DFT results

Q: What does GGA-PBE give for HoFeIr₂C₂ [P-62m]?
A: The volume is 12.2 Å³ per atom.

Task: estimate the LDA result for cubic WO₃.
Answer: energy relative to the Pbca structure 22.63 meV/atom